Computed values

| Formula | Case | Functional | Remark | log10 of the upper limit to the rate constant in s⁻¹ at 300 °C in 100 Pa of N2 |
|---|---|---|---|---|
| the gas-phase reaction Al(N(CH3)2)2Cp → Al(N(CH3)2)Cp + N(CH3)2 | - | a collision-limit estimate on CCSD(T)//PBE0-D3(BJ) with Lindemann falloff | not checked against measurements | -12.4 |
| gas-phase reaction Al(N(CH3)2)F2 → Al(CH3N)F2 + CH3 | - | a collision-limit estimate on ωB97M-V//PBE0-D3(BJ) with Lindemann falloff | not checked against measurements | -14.2 |
| the gas-phase reaction Ru(cod)(CO)3 → Ru(cod)(CO)2 + CO | cod: 1,5-cyclooctadiene | a collision-limit estimate on ωB97M-V//PBE0-D3(BJ) with Lindemann falloff | not checked against measurements | 5.7 |
| gas-phase reaction Si3H8 → SiH3SiH2 + SiH3 | - | a collision-limit estimate on PBE0-D3(BJ) with Lindemann falloff | not checked against measurements | -9.1 |
| gas-phase reaction cyclo[CH(SiI3)CHCHCHCH] → cyclo[CH(SiI2)CHCHCHCH] + I | - | a collision-limit estimate on r²SCAN-D4//PBE0-D3(BJ) with Lindemann falloff | not checked against measurements | -7.4 |
| gas-phase reaction SiO → O + Si | - | a collision-limit estimate on ωB97M-V//PBE0-D3(BJ) with Lindemann falloff | not checked against measurements | -65.5 |
| gas-phase reaction TiBr4 → TiBr3 + Br | - | a collision-limit estimate on CCSD(T)//PBE0-D3(BJ) with Lindemann falloff | not checked against measurements | -12.6 |
| gas-phase reaction CH2CO → CH2 + CO | - | a collision-limit estimate on CCSD(T)//PBE0-D3(BJ) with Lindemann falloff | not checked against measurements; the products need a change of spin | -15.6 |
| gas-phase reaction Al(CH2CHCH2)Cl2 → Al(CH2CHCH2)Cl + Cl | - | a collision-limit estimate on r²SCAN-D4//PBE0-D3(BJ) with Lindemann falloff | not checked against measurements | -25.7 |
| gas-phase reaction SiH3OCH(CH3)2 → SiH2OCH(CH3)2 + H | - | a collision-limit estimate on r²SCAN-D4//PBE0-D3(BJ) with Lindemann falloff | not checked against measurements | -16.5 |
| the gas-phase reaction ZrBr4 → ZrBr3 + Br | - | a collision-limit estimate on PBE0-D3(BJ) with Lindemann falloff | not checked against measurements | -20.0 |
| the gas-phase reaction AlH2Br → AlHBr + H | - | a collision-limit estimate on CCSD(T)//PBE0-D3(BJ) with Lindemann falloff | not checked against measurements | -19.6 |